transition-state theory on HSE06-D3(BJ)//r2SCAN+rVV10 predicts that the reaction O-Co(iPr-amd)* + N2H4 → O-Co(NHNH2)* + HiPr-amd (co-reactant's ligand exchange; following O-H* + Co(iPr-amd)2 → O-Co(iPr-amd)* + HiPr-amd; the grafted Co is bonded to one O and one OH of the surface; iPr-amd = N,N'-diisopropylacetamidinato) on α-cristobalite SiO2(101) with 4.9 single silanols per nm² (1.63 nm² cell) (remark: r2SCAN+rVV10 missed its lab check on barriers; the products lie above the transition state; the reference surface isn't in its lowest form; the reference surface relaxed to a lower form) has a log10 of the rate constant of crossing the barrier in s⁻¹ (from the adsorbed state, 100 °C) of 8.5, a log10 of the rate constant of crossing the barrier in s⁻¹ (from the adsorbed state, 200 °C) of 9.4, a log10 of the rate constant of crossing the barrier in s⁻¹ (from the adsorbed state, 300 °C) of 10.0 and a log10 of the rate constant of crossing the barrier in s⁻¹ (from the adsorbed state, 400 °C) of 10.4.

transition-state theory on RPBE//r2SCAN+rVV10 gives the etch step (*N)2(*NH)SiF + HF(g) + H2O(g) → (*N)2SiF2···*NH2 + H2O(g) (HF adding across the Si-N back bond (to *NH), with H2O as the proton's relay) on β-Si3N4(0001) with 6.0 NH2 and 6.0 NH per nm² (1.50 nm² cell) (remark: r2SCAN+rVV10 missed its lab check on barriers; a lower path may exist) a log10 of the rate constant of crossing the barrier in s⁻¹ (from the adsorbed state, 25 °C) of -11.0, a log10 of the rate constant of crossing the barrier in s⁻¹ (from the adsorbed state, 250 °C) of -1.0 and a log10 of the rate constant of crossing the barrier in s⁻¹ (from the adsorbed state, 600 °C) of 4.4.

transition-state theory on r2SCAN+rVV10 gives the reaction H2S(g) → SH* + H* (dissociative adsorption) at neighbouring atoms of two dimers in one row (bare Ge and bare Ge) on clean Ge(001) 2×1 (surface supercell of 2.56 nm²) (remark: this method missed its lab check on barriers) a log10 of the rate constant of crossing the barrier in s⁻¹ (from the adsorbed state, 300 °C) of 10.9, a log10 of the rate constant of crossing the barrier in s⁻¹ (from the adsorbed state, 400 °C) of 11.0 and a log10 of the rate constant of crossing the barrier in s⁻¹ (from the adsorbed state, 500 °C) of 11.2.

transition-state theory on HSE06-D3(BJ)//r2SCAN+rVV10 predicts that the etch step (*Si)3Si(OH) + HF(g) + HF(g) → (*Si)2SiF(OH) + *SiH + HF(g) (HF breaking the Si-Si back bond, with a second HF as the proton's relay) on Si(111), with one OH on each top Si atom (1.15 nm² cell) (remark: r2SCAN+rVV10 missed its lab check on barriers) has a log10 of the rate constant of crossing the barrier in s⁻¹ (from the adsorbed state, 25 °C) of -22.5, a log10 of the rate constant of crossing the barrier in s⁻¹ (from the adsorbed state, 250 °C) of -6.7 and a log10 of the rate constant of crossing the barrier in s⁻¹ (from the adsorbed state, 600 °C) of 1.8.